HSE06 on r2SCAN geometries predicts that an O atom (bonded to 2 In and 1 Ga; 3.09 Å from the defect) at interstitial H (charge -1; as a hydroxyl; nearest metals Ga at 2.4 Å, Zn at 2.7 Å, In at 2.7 Å, In at 2.9 Å and Ga at 2.9 Å) in InGaZnO4 in a low-density amorphous state at 4.75 g/cm³ (remark: such values missed their lab check; a learned potential made the glass; it may ionize in a larger cell; metals trap two of the electrons, and in HSE06 such forms are almost never as stable as charge +1) has a C_Q (e²qQ/h) of ¹⁷O of 5.22 MHz.